First-principles data

compound	space group	system	theory	result	experiment
SmPd5Zn2	I4/mmm	-	DFT (r2SCAN)	ρ$_{calc}$ 10.60 g/cm3; energy relative to the most stable decomposition products 15 meV atom⁻¹; DOS at E$_{F}$ 0.31 per eV per atom	-
Ga$_{4}$Zn$_{3}$N$_{6}$(031)	Pnnm	-	DFT (r2SCAN)	ionization energy 5.43 eV	-
orthorhombic PtSi	Pnma	(210) surface	DFT (r2SCAN)	WF 5.23 eV	PtSi (Pnma): work function 5.4 eV (approximate mid-value of reported values)
Mg$_{7}$Sr$_{6}$Na$_{5}$	P$\bar{3}$m1	-	PBEsol, Reuss's bound at 300 K	PBEsol-calculated K$_{Reuss}$ at room temperature 15.8 GPa	-